Calculated properties

Crystal; Functional; Result
asymmetric 43.2° grain boundary (5 -8 4)/(-10 -2 1) (Σ35) in L12 Al3Sc; r2SCAN meta-GGA; "ΔV/A 0.53 Å; nearest-neighbor Al-Al distance (shortest) 2.50 Å; shortest aluminum-scandium distance 2.66 Å; nearest-neighbor Sc-Sc distance (shortest) 3.19 Å"
hcp Ru asymmetric GB, 19°, (5 2 -7 -16)/(1 5 -6 -17); r2SCAN meta-GGA; "ΔV/A 0.29 Å; nearest-neighbor Ru-Ru distance (shortest) 2.37 Å"